First-principles data

At the HSE06 on r2SCAN geometries level, an O atom (bonded to 3 Ga; to 3 Ga and 1 Zn without the defect; 3.64 Å from the defect) at an O vacancy holding two H (charge 0; as two H on metals; the missing O was bonded to 2 Ga and 1 Zn; nearest metals Zn at 1.8 Å, Ga at 2.0 Å, Ga at 2.2 Å, In at 3.6 Å and Zn at 3.7 Å) in amorphous InGaZnO4 (cooled at 270 K/ps) (remark: such values missed their lab check; a learned potential made the glass; includes a lasting rearrangement of the glass) shows a ¹⁷O QCC (C_Q) of -5.10 MHz.

At the scalar-relativistic PBE0 level, an isolated neutral B–Co atom pair (energies in the center-of-mass system, collision at zero impact parameter, lowest state found) (remark: not checked against measurements) shows a minimum internuclear distance at a collision energy of 1 eV of 1.261 Å, a minimum internuclear distance at a collision energy of 3 eV of 1.189 Å, a minimum internuclear distance at a collision energy of 10 eV of 1.042 Å, a minimum internuclear distance at a collision energy of 30 eV of 0.871 Å, a minimum internuclear distance at a collision energy of 100 eV of 0.675 Å and a minimum internuclear distance at a collision energy of 300 eV of 0.4972 Å.

According to r2SCAN meta-GGA, the W-doped Σ19 (116)[1-10] symmetric tilt grain boundary of bcc Mo (solute coverage 1.63 atoms/nm²) (remark: this method missed its lab check; the solute's site lies off the boundary plane) has a segregation energy at the most stable site, relative to the most stable site in bulk Mo (negative = bound) of 0.00 eV.

At the scalar-relativistic r2SCAN level, an isolated neutral Co–Kr atom pair (lowest-energy electronic state found) shows a ΔE from the lowest to the next-lowest electronic configuration found at R = 0.4 Å of 0.24 eV, a ΔE from the lowest to the next-lowest electronic configuration found at R = 0.5 Å of 0.57 eV, a ΔE from the lowest to the next-lowest electronic configuration found at R = 1 Å of 0.40 eV, a ΔE from the lowest to the next-lowest electronic configuration found at R = 1.2 Å of 0.46 eV, a ΔE from the lowest to the next-lowest electronic configuration found at R = 1.3 Å of 0.02 eV and a ΔE from the lowest to the next-lowest electronic configuration found at R = 1.4 Å of 0.33 eV.

According to rev-vdW-DF2, SiN(C(CH3)(NCH3))(CH3)* + H* formation from SiHN(C(CH3)(NCH3))(CH3)* on a (10-15)-oriented Ru surface (remark: this method missed its lab check) has an activation energy (Ea) relative to the adsorbed reactant state of 0.03 eV.

According to RPBE//r2SCAN+rVV10, the etch step (*O)SiF3 + CF4(g) → *OCF3 + SiF4(g) (CF4 breaking the last Si-O back bond; once the site has reacted with 2 HF) on amorphous SiO2 slab terminated with OH at an areal density of 4.1 nm⁻² (at the Si atom initially coordinated to three F at 1.56, 1.57 and 1.57 Å and one O at 1.60 Å, breaking the 1.60 Å bond, 1.45 nm² supercell) (remark: not checked against measurements; a better way to the gas may need less; one patch of a glass that a learned potential made; one site of one small amorphous model; the surface is metastable, as it has a lower form) has a desorption energy E_des of the volatile product of -0.32 eV.

At the RPBE-D3//r2SCAN+rVV10 level, BF3 adsorbed on the clean α-Al2O3(0001) surface (adsorbed without dissociation, 0.73/nm²) (remark: not checked against measurements; partly dissociated, with a bond stretched by over 18%) shows an E_slab+ads − E_slab − E_ads,free of -1.36 eV.

According to HSE06 on r2SCAN geometries, an In atom (bonded to 6 O at 2.04 to 2.49 Å) in amorphous In-Ga-Zn-O (In:Ga:Zn = 3:2:1) (no defects, quench #1) (remark: such values missed their lab check, which had only other elements; a learned potential made the glass) has a quadrupole coupling constant C_Q of ¹¹⁵In of -374 MHz.

According to r2SCAN on r2SCAN+rVV10 geometries, a surface Ir atom (bonded to 9 Ir, and to 2 C of the adsorbate; level with the adsorbate-free surface's top heavy atom; one of 3 alike) beside reacted Ru(EtCp)2 (split into C14H17Ru (on Ir) and H (on Ir)) on bare Ir(111) (coverage 0.98 per nm²) (remark: other products may be lower) has a Bader effective charge of iridium in the ground state of 0.11 e, a Bader atomic charge q(Ir) in the core-hole final state, hole charge counted of -0.06 e and an initial-state Ir 4f7/2 CLS range over like atoms (max − min) of 0.24 eV.

According to r2SCAN meta-GGA, C at the Σ13 (431)[-111] symmetric tilt grain boundary in fcc Cu (0.98 nm² per solute atom) (remark: not checked against measurements) has an energy to move an interstitial solute from bulk Cu to the free surface, solute as found on cleavage (negative if bound) of -0.51 eV.

At the PBEsol + Boltzmann transport with a constant mean free path level, orthorhombic Hf2CuGe4 (No. 63) (r2SCAN-relaxed structure, c < a < b) (remark: the same calculation in r2SCAN missed its lab check; so anisotropic that a polycrystal's value can lie far from the mean) shows a 295 K Hall concentration (unsigned, from the mean Hall coefficient) of 0.754 ×10²² cm⁻³ and a 295 K Hall mobility per nm of MFP of 3.65 cm² V⁻¹ s⁻¹.

According to PBEsol (partly with r2SCAN force constants) + T-matrix and Boltzmann transport, interstitial Li in C (Fd-3m) (charge -1, no free-carrier scattering) (remark: the same calculation in r2SCAN missed its lab check on dopants that give free carriers; from a small supercell, whose images affect the defect strongly) has a lattice thermal conductivity at 300 K for a defect concentration of 1 × 10¹⁷ cm⁻³ of 2310 W m-1 K-1, a lattice thermal conductivity at 300 K for a defect concentration of 1 × 10¹⁸ cm⁻³ of 2230 W m-1 K-1, a lattice thermal conductivity (LTC) with 1 × 10^19 defects/cm^3 at T = 300 K of 1740 W m-1 K-1, a lattice thermal conductivity (LTC) with 1 × 10^20 defects/cm^3 at T = 300 K of 861 W m-1 K-1 and a κL at 300 K with 1 × 10²¹ defects/cm³ of 354 W m-1 K-1.

According to HSE06-D3(BJ)//r2SCAN+rVV10, the reaction HfBr3* + Cl* + HBr(g) → HfBr4* + HCl(g) at a top Hf atom (originally bonded to 4 O and 3 Cl) on chlorinated monoclinic HfO2(-111) surface at a Cl coverage of 9.2 nm⁻² (1.31 nm² surface cell) (remark: not checked against measurements; includes the strain of a crowded layer; may include a rearrangement of the surface) has an energy change on ligand uptake of -0.12 eV.

At the CCSD(T)//ωB97X-D3(BJ) level, the gas-phase ion-pair formation e⁻ + AlMe(nPr) → Al(nPr)⁺ + CH3⁻ + e⁻ (remark: not checked against measurements) shows a thermochemical threshold Eth(0 K) of 9.25 eV.

According to one-shot HSE06 on r2SCAN+rVV10 orbitals and geometries, a free-standing (010) slab of monoclinic (P21/c) ZrO2 with 6 cation layers (4 H2O adsorbed on each surface per 27 Å² cell) (remark: not checked against measurements) has an E − E_ref (ref.: bulk monoclinic P21/c with isolated H2O at 0 K) of -197.5 meV per cation.

According to ωB97M-V/SMD//B3LYP-D4, the first intermediate in the aqueous cleavage of the Si-Si bond of SiH2-SiH2 in the ring SiH2(SiH2)3 (a cluster model of amorphous silicon) by HF2⁻ (3 further explicit waters, etchant at 1 mol/L, associative path; at this point: adduct) has a Wiberg bond index of the Si–Si bond to the leaving group of 0.96, a partial charge on the central Si from IAO population analysis of 0.48 e, a net atomic charge of the leaving Si from IAO population analysis of 0.16 e and a new-bond Si–F Wiberg index of 0.25.

According to r2SCAN+rVV10, zinc blende GaN with Mg on 16.7% of the cation sites and Zr on 16.7% of the cation sites (stress-free, one quasi-random Ga32Mg8Zr8N48 cell) (remark: not checked against measurements; sensitive to the k-mesh or electronic state) has an energy referenced to the wurtzite polymorph of 30.8 meV per formula unit.

According to r2SCAN-D4//ωB97X-D3(BJ), electron-attachment-induced OH loss from gas-phase W(OH)3 giving W(OH)2⁻ (remark: not checked against measurements; a ground state's spin is unsure) has a thermochemical threshold Eth(0 K) of 4.11 eV.

According to harmonic transition-state theory on rev-vdW-DF2, the reaction CH2CHCHC* → CHCHCHC* + H* on Si-terminated CoSi2(111) (remark: this method missed its lab check on barriers) has a log10(k1/s⁻¹), forward step, T = 200 °C of 8.6, a log10(k1/s⁻¹), forward step, T = 300 °C of 9.4, a log10(k1/s⁻¹), forward step, T = 400 °C of 9.9 and a log10 of the site-normalized backward rate constant in s⁻¹ at unit coverages, 300 °C of 7.8.

At the a collision-limit estimate on CCSD(T)//PBE0-D3(BJ) level, the gas-phase reaction ReCp(CO)2(py) → ReCp(CO)(py) + CO (py: pyridine) (remark: not checked against measurements; a ground state's spin is unsure) shows a common logarithm of an upper bound on the high-pressure-limit rate constant in s⁻¹ at 200 °C of -10.6, a common logarithm of an upper bound on the high-pressure-limit rate constant in s⁻¹ at 300 °C of -5.6 and a common logarithm of an upper bound on the high-pressure-limit rate constant in s⁻¹ at 400 °C of -2.0.

At the r2SCAN+rVV10//rev-vdW-DF2 level, bond scission in Ta(CH3)Cl* to give TaCl* and CH3* on the N-terminated ε-TaN(10-11) slab (remark: this method puts whole depositions too far uphill) shows an energy change of the surface reaction, each species adsorbed on its own of 0.06 eV.

According to RPBE//rev-vdW-DF2, the reaction Rh(C2H4)2(Cp)* → Rh(cyclo[CCHCHCHCH])(C2H4)2* + H* on Rh(111) precovered with 1.3 (Cp) per nm² (1.57 nm² cell) (remark: the reactant is unbound in this method, so this means little) has an activation energy (Ea) relative to the adsorbed reactant state of 0.52 eV.

According to HISS, F on O's site in amorphous In-Ga-Zn oxide (In:Ga:Zn = 1:4:1) (at an O site originally bonded to Ga at 1.81 Å, Ga at 1.93 Å, Ga at 1.94 Å) (remark: a learned potential made the glass; not checked against measurements; one site in one model; the ion has left its site, so it's more like an interstitial near a neutral vacancy) has a trap depth Ec − Et (+/−) of -0.15 eV.

According to r2SCAN+rVV10, the reaction Sn* + 4 F* + SiH4(g) → Sn vacancy + SnHF3(g) + SiH3F(g) at a top Sn atom (originally bonded to 6 F) on SnF4(001) surface (1.65 nm² surface cell) (remark: this method missed its lab check on which materials etch) has a total reaction energy per atom removed of 3.54 eV.

At the ωB97X-D3(BJ) level, gaseous SiH3Me (name: methylsilane) shows a center–ligand internuclear distance R(Si–H) of 1.486 Å, a r(Si-C) of 1.872 Å, a carbon–silicon–hydrogen angle of 111 deg and a H-Si-H bond angle of 108 deg.

At the optB88-vdW//r2SCAN+rVV10 level, the reaction O-H* + SiMe3(NMe2) → O-SiMe3* + HNMe2 (SiMe3(NMe2) = (dimethylamino)trimethylsilane) on β-Si3N4(0001) with 6.0 OH and 6.0 NH per nm² (1.50 nm² cell) (remark: r2SCAN+rVV10 missed its lab check on barriers; a higher saddle may lie on the way; the saddle covers only part of the step; the slab has a lower form) shows an activation energy from the adsorbed state of 0.63 eV and an energy of the transition state with respect to the separated reactants of -0.47 eV.

At the r2SCAN-D4/SMD//B3LYP-D4 with no outer waters level, the aqueous conversion of [Co(C2H3N4)(H2O)5]⁺ (octahedral, quartet, ligand bound by 1 ring N) to [Co(C2H4N4)(OH)(H2O)3]⁺ (square pyramidal, quartet, ligand bound by 1 ring N, protonated at ring N) (balanced by liquid water; ligand, in any protonation state: 3-amino-1,2,4-triazole) (remark: not checked against measurements) shows a standard Gibbs free energy change at 25 °C of 2.9 kJ mol⁻¹.

According to rev-vdW-DF2, the band of the antisymmetric deformation of GeH3 bonded to Ge (2 modes per cell) at the reacting site after the step GeH4(g) → GeH3* + H* (at the two atoms of one dimer (bare Ge and bare Ge)) on Si (001) (2×1 phase, H-capped elsewhere) (cell area 2.4 nm²) (remark: the product may have lower forms) has a harmonic band position averaged over modes with intensities as weights of 846 cm⁻¹.